Calculated properties

Within PET-OMAD-S (machine-learned potential), W2Ir4CuNi (space group P4/nmm, No. 129) (-1.5% biaxial strain in the (001) plane) is found to have an energy relative to the unstrained cell of 8.030 meV/atom and a mean in-plane stress, positive in tension of -6.522 GPa. Within PBEsol, ZnCu2Al2S6 (space group P1, No. 1) is found to have a volume of 19.2 Å³ per atom. Cu6Hf2TaAs6 (space group P-31m) (-1.5% biaxial strain in the (11-20) plane) was studied in r²SCAN, where its calculated band gap equals 0.00 eV. Co2Pt2PdNi (space group P4mm, No. 99) was studied in LDA, where its density of states within about 0.2 eV of the Fermi level equals 1.172 states/eV per atom, its spin polarisation near the Fermi level equals -53.25 % and its largest spin moment on one atom equals 1.855 μB. Within HSE06, Ag2CdSiSTe3 (space group Cm, No. 8) (Cm order with 50% unlike pairs) is found to have a formation energy of -0.33 eV per atom. VBr2Cl (space group Ama2, No. 40) was studied in rVV10, where its magnetic moment equals 0.50 μB per atom. Within r2SCAN+D3(BJ), C3H3IO2 (space group Cmce, No. 64) (at 0.5 GPa) is found to have an electron effective mass of 1.87 electron masses. Within PBEsol, perovskite ScVO3 is found to have a volume of 9.9 Å³ per atom. Within r²SCAN, CaSnC2O6 (space group R-3, No. 148) (+3% biaxial strain in the (0001) plane, other dimensions held) (remark: doubtful) is found to have an electron effective mass of 1.27 electron masses. Within B3PW91, Rb2TlCl5 (space group I4mm) is found to have an onset of strong absorption (10 per μm) of 4.324 eV, a reflectance at 589 nm of 6.781 %, a refractive index at 589 nm of 1.704, an extinction coefficient at 589 nm of 0.000, a refractive index at 193 nm of 2.045 and an extinction coefficient at 193 nm of 0.209. Ni4AgGa (space group Cmmm, No. 65) was studied in HSE06, where its volume equals 12.1 Å³ per atom. Within GAM, LiSeAsS (space group Cm, No. 8) (+1% biaxial strain in the (100) plane) is found to have a volume of 23.5 Å³ per atom.